Calculated properties

Q: What does DFT (PBE) give for CsTlAs2F12 (space group P-1)?
A: The formation energy is -2.3 eV/atom.

Task: estimate the SevenNet-0 (machine-learned potential) result for HfZrNbN$_3$ (space group Imm2) (+0.75% (100) biaxial strain).
Answer: energy relative to the unstrained cell 1.487 meV/atom and mean in-plane stress, positive in tension 2.701 GPa

Task: estimate the DFT (PBEsol) result for Li$_2$TaNbO$_6$ (space group Fm$\bar{3}$m).
Answer: lowest optical phonon at the zone centre (negative if imaginary) -225.8 cm⁻¹, mean electronic relative permittivity 5.726, long-wavelength refractive index (mean over directions) 2.393 and birefringence (extraordinary less ordinary index) 0.000

Task: estimate the DFT-LDA result for corundum-type Cr$_2$O$_3$ (remark: doubtful).
Answer: hole mass (harmonic mean over directions) 4.126 m_e

Task: estimate the DFT-LDA result for cubic Laves phase LaAl2 (space group Fd-3m).
Answer: volume 21 Å³/atom

Task: estimate the DFT-LDA result for TiBiAl2O6 (space group P4/mmm) (remark: doubtful: the cell is unstable against strain in DFT).
Answer: elastic constant C11 378.0 GPa, elastic constant C12 157.1 GPa, elastic constant C13 140.9 GPa, elastic constant C33 375.0 GPa and elastic constant C44 -525.6 GPa

Task: estimate the r2SCAN meta-GGA result for Li3AgO3 (space group P42/mnm).
Answer: computed band gap 1.5 eV

Q: What does r2SCAN meta-GGA give for Tl3AlGa2S3Se3 (space group Cm)?
A: The mean electron effective mass is 0.13 m_e.